formula & symmetry & case & method & result \\
\hline
TiHf$_2$S$_3$Se$_3$ & Cm & 2D sheet, 2L & r²SCAN+D3(BJ) & ionization potential 5.92 eV \\
ReMo$_3$S$_8$ & Pmm2 & bromine at the sulfur position (site 1 of 4), 6.25% Br doping & PBE+D3(BJ) & lattice constant a 3.136 Å; lattice constant b 12.18 Å; lattice constant c 5.460 Å; mean distance from the doped site to its 3 nearest neighbours 2.619 Å; change in volume per atom 1.192 % \\